Simulation summary

Within r2SCAN+rVV10, the reaction Hf(MeCp)2Me(OMe) → C14H19HfO* + H* (by C-H scission; Hf(MeCp)2Me(OMe) = methoxo(methyl)bis(methylcyclopentadienyl)hafnium) at a full inhibitor layer of 3-hexyne (bound by hexyne → C6H9* + ½ H2; 3.4 per nm²), less one molecule per cell, on bare W(110) (1.48 nm² cell) (remark: an unconfirmed saddle) is found to have a reacting C-H distance at the transition state of 1.64 Å, a reacting H-W distance at the transition state of 1.87 Å and a reacting C-W distance at the transition state of 2.48 Å. The reaction Hf(NEtMe)4 → C12H31HfN4* + H* (by C-H scission; Hf(NEtMe)4 = tetrakis(ethylmethylamido)hafnium) at a full inhibitor layer of (dimethylamino)trimethylsilane (bound by SiMe3(NMe2) → SiC5H14N* + ½ H2; 1.9 per nm²) on clean ruthenium (0001) surface (lateral cell area: 1.57 nm²) was studied in r2SCAN+rVV10 (remark: an unconfirmed saddle; the inhibitors move aside, over an unknown barrier), where its reacting C-H distance at the transition state equals 1.53 Å, its reacting H-Ru distance at the transition state equals 3.22 Å and its reacting C-Ru distance at the transition state equals 2.28 Å.